Calculated properties

[DFT-PBEsol] Ag2PdPt5 in C2/m, V_{Pd}⁰, 32-atom cell: density of states within about 0.4 eV of the Fermi level = 1.076 states/eV per atom
[rVV10] W3TaS2Se6 in Pmm2, V_{W}⁰ (site 2 of 3), 24-atom cell: density of states within about 0.4 eV of the Fermi level = 0.317 states/eV per atom
[WC] distrontium cuprate in Immm: density of states within about 0.4 eV of the Fermi level = 0.126 states/eV per atom
[DFT-r2SCAN] Mo2TaHfZr4C8 in C2/m: density of states within about 0.4 eV of the Fermi level = 0.327 states/eV per atom, energy of mixing from Zr2TaMoC4 and Zr2HfMoC4 in the P2/m structure = -1.345 meV/atom
[r²SCAN+SOC] In6Pd4Sr in I-42m, Zn_{Pd}, 1 in 12: density of states within about 0.4 eV of the Fermi level = 0.382 states/eV per atom
[SCAN] Si4GeSn3 in R3, V_{Si}⁰ (next to 1 Ge and 3 Sn), 32-atom cell: density of states within about 0.4 eV of the Fermi level = 0.268 states/eV per atom
[vdW-DF3-opt2] V2Hf2C3 in C2/m: density of states within about 0.4 eV of the Fermi level = 0.422 states/eV per atom
[DFT-HSE06] MoTaC2 in P3: density of states within about 0.4 eV of the Fermi level = 0.230 states/eV per atom
[MS2] Al3Ir in P6_3/mmc, Ga_{Ir}, 25% Ga: density of states within about 0.4 eV of the Fermi level = 0.332 states/eV per atom
[DFT-HSE06] Au8Ni4Ca in C2/m, Pt_{Au} (14-fold site), 1 in 16: density of states within about 0.4 eV of the Fermi level = 0.427 states/eV per atom
[DFT-r2SCAN] W3NbTa2 in C2/m, Hf_{Ta} (site 2 of 3), 1 in 12: density of states within about 0.4 eV of the Fermi level = 0.759 states/eV per atom
[r²SCAN+SOC] Zn4AgPd5 in P4/mmm, Zn_{Pd}⁰ (13-fold site), 40-atom cell: density of states within about 0.4 eV of the Fermi level = 0.259 states/eV per atom